At the DD-r²SCAN level, In on Si's site next to In on Si's site in diamond cubic Si (Fd-3m) (net spin 0 μB at charge 0 and 1 μB at charge -1) (remark: such values missed their lab check) shows a Franck–Condon shift dFC in charge state 0, from the geometry of charge state -1 of 0.16 eV, a SHR in charge state 0, from the geometry of charge state -1 of 9.2, an effective mode energy in charge state 0, one-dimensional 0/-1 configuration coordinate of 17 meV, a Franck–Condon shift dFC in charge state -1, from the geometry of charge state 0 of 0.19 eV, a SHR in charge state -1, from the geometry of charge state 0 of 8.9 and an effective mode energy in charge state -1, one-dimensional 0/-1 configuration coordinate of 21 meV.